r2SCAN ΔSCF on r2SCAN+rVV10 geometries gives a C atom (in C8H10O2Ru; bonded to 3 C and Ru; one of 2 alike) of the adsorbed product of the step Ru(dmbd)(CO)3 → Ru(dmbd)(CO)2* + CO* (dmbd = 2,3-dimethylbutadiene) on clean W(110) (coverage = 0.88/nm2) (remark: not checked against measurements; the product may have lower forms; a charge-transfer final state, so the main line may lie higher) a core-level C 1s binding-energy shift (relative to C bonded to 3 C and Ru in gaseous Ru(dmbd)(CO)3, after adding the adsorbate-free surface's work function) of -1.39 eV.
r2SCAN ΔSCF on r2SCAN+rVV10 geometries predicts that a C atom (in C11H10Co2O5; bonded to O and Co; one of 4 alike) of the adsorbed product of the step CCTBA → CO* + C11H10Co2O5* (CCTBA dissociates at its Co-C bond) on TiN(100) (clean surface) (coverage = 0.86/nm2) (remark: not checked against measurements; the product may have lower forms) has a core-level C 1s binding-energy shift (relative to C bonded to O and Co in gaseous CCTBA, a mean over 6 such atoms, after adding the adsorbate-free surface's work function) of -4.43 eV, an initial-state part of the C 1s shift (relative to C bonded to O and Co in gaseous CCTBA, a mean over 6 such atoms, after adding the adsorbate-free surface's work function) of -1.73 eV and a final-state (screening) part of the C 1s shift (relative to C bonded to O and Co in gaseous CCTBA, a mean over 6 such atoms, after adding the adsorbate-free surface's work function) of -2.70 eV.
RPBE ΔSCF on r2SCAN+rVV10 geometries gives a C atom (in C4CrO4; bonded to O and Cr; one of 3 alike) of reacted Cr(CO)6 (split into C4CrO4 (on Ir), CO2 (with O from the slab, with no bond to the surface) and CO (on Ir)) on Ir(111), with a quarter layer of O in fcc hollows (2×2) (coverage 0.98 per nm²) (remark: not checked against measurements; other products may be lower) a C 1s BE shift (adsorbate-free surface WF added, ref. C bound to O and Cr in Cr(CO)<sub>6</sub> gas) of -2.24 eV.
r2SCAN ΔSCF on r2SCAN+rVV10 geometries predicts that a C atom (bonded to H and 2 C, and to Mo of the surface; one of 2 alike) of intact adsorbed CoCp2 on clean Mo(110) (coverage = 0.89/nm2) (remark: not checked against measurements; partly dissociated, with a bond stretched by over 18%) has a C 1s BE shift from C with 4 bonded H neighbors in CH<sub>4</sub> vapor (WF of the adsorbate-free surface added) of -2.56 eV, an initial-state C 1s binding energy shift (vs. C bound to 4 H in gaseous CH<sub>4</sub>, work function of the adsorbate-free surface added) of 1.75 eV and a final-state (FS) term of the C 1s CLS (ref. C bound to 4 H in CH<sub>4</sub> gas, adsorbate-free surface WF added) of -4.31 eV.
r2SCAN ΔSCF on r2SCAN+rVV10 geometries gives a C atom (in C2H6N; bonded to 3 H and N; 2.3 Å above the adsorbate-free surface's top heavy atom) of reacted Ti(NMe2)4 (split into C6H18N3Ti (on N and Si) and C2H6N (on Si)) on bare β-Si3N4(0001) (coverage 0.67 per nm²) (remark: not checked against measurements; the surface is metastable, as it has a lower form; other products may be lower) a core-level C 1s binding-energy shift relative to C bonded to 3 H and N in gaseous Ti(NMe2)4, a mean over 8 such atoms of 0.17 eV, an initial-state part of the C 1s shift (relative to C bonded to 3 H and N in gaseous Ti(NMe2)4, a mean over 8 such atoms) of 1.27 eV and a final-state (screening) part of the C 1s shift (relative to C bonded to 3 H and N in gaseous Ti(NMe2)4, a mean over 8 such atoms) of -1.10 eV.
PBEsol ΔSCF on r2SCAN+rVV10 geometries predicts that a C atom (bonded to 3 H and Al; C-Al 1.97 Å) of intact adsorbed AlMe2Cl on hydroxylated monoclinic ZrO<sub>2</sub> (-111) facet with 4.5 μ-OH groups per nm² (coverage = 0.75/nm2) (remark: not checked against measurements; partly dissociated, with a bond stretched by over 18%; a bond of the surface opens) has a C 1s photoelectron binding-energy shift ΔE<sub>b</sub>, taking C bonded to 3 H and Al in gaseous AlCl(CH3)2 as zero of -2.10 eV.
PBEsol ΔSCF on r2SCAN+rVV10 geometries predicts that a C atom (in C5HF6O2; bonded to H and 2 C) of reacted hexafluoroacetylacetone (enol) (split into C5HF6O2 (on Mg) and H (on O)) on MgO(100) (clean surface) (coverage = 0.71/nm2) (remark: not checked against measurements; other products may be lower; less sure, as electrons probably drifted into a level that the hole pulls down) has a chemical shift ΔE<sub>b</sub> of the C 1s binding energy relative to the C site bonded to H and 2 C in gas-phase hfacH of -2.31 eV.
PBEsol ΔSCF on r2SCAN+rVV10 geometries predicts that a C atom (in C2H6ClSi; bonded to 3 H and Si; one of 2 alike) of reacted SiMe2Cl2 (split into C2H6ClSi (on O) and Cl (on Hf)) on amorphous HfO<sub>2</sub> with 6.7 OH groups/nm² (coverage = 0.84/nm2) (remark: not checked against measurements; one small patch, and a learned potential made the glass; other products may be lower) has a core-level C 1s binding-energy shift (relative to C bonded to 3 H and Si in gaseous SiMe2Cl2) of -1.75 eV.
PBEsol ΔSCF on r2SCAN+rVV10 geometries gives a C atom (in a molecule with no bond to the surface; bonded to H and 2 C; one of 3 alike) of intact adsorbed pyridine on amorphous SiO<sub>2</sub> with 4.1 OH groups/nm² (coverage = 0.69/nm2) (remark: not checked against measurements; one small patch, and a learned potential made the glass; the surface is metastable, as it has a lower form) a C 1s core-level shift relative to C bonded to H and 2 C in gas-phase pyridine, averaged over 3 such atoms of -0.29 eV.
HSE06 ΔSCF on r2SCAN geometries gives Ga on Si's site next to interstitial C in 4H-SiC (P63mc) (4H polytype, charge +1, on the Si site with 4 C at 1.89 to 1.90 Å and the C site with 4 Si at 1.89 Å, atom: C with 1 C at 1.25 Å, 1 Si at 1.80 Å and 1 Ga at 2.07 Å, part of the defect) (remark: such values missed their lab check) a C 1s XPS chemical shift vs. the mean of all carbon sites in the defect-free crystal of 2.33 eV.
r2SCAN ΔSCF on r2SCAN+rVV10 geometries predicts that a C atom (bonded to 3 H and C; one of 2 alike) of intact adsorbed iPrOH on clean Pt(111) (coverage = 0.94/nm2) (remark: not checked against measurements) has a core-level C 1s binding-energy shift (relative to C bonded to 3 H and C in gaseous iPrOH, a mean over 2 such atoms, after adding the adsorbate-free surface's work function) of -0.79 eV, an initial-state part of the C 1s shift (relative to C bonded to 3 H and C in gaseous iPrOH, a mean over 2 such atoms, after adding the adsorbate-free surface's work function) of 1.23 eV and a final-state (screening) part of the C 1s shift (relative to C bonded to 3 H and C in gaseous iPrOH, a mean over 2 such atoms, after adding the adsorbate-free surface's work function) of -2.02 eV.
PBEsol ΔSCF on HSE06 geometries gives a C atom (bonded to 4 Si at 1.79 to 1.86 Å; 2.7 Å from the defect's centre; 1.6 Å into the 4H-SiC from the interface at the Si face (0001) of 4H-SiC) at interstitial H (charge 0; spin moment 1 μB; 1.1 Å into the amorphous SiO2 from the interface at the Si face (0001) of 4H-SiC) in a stack of nitrided SiO<sub>2</sub> on the (0001) and (000-1) faces of 4H-SiC (remark: atoms' shifts narrowly missed their lab check; one small model of the interface; the mean of any spin-split line) a C 1s XPS peak shift toward higher binding energy relative to the mean line inside defect-free 4H-SiC of -0.68 eV.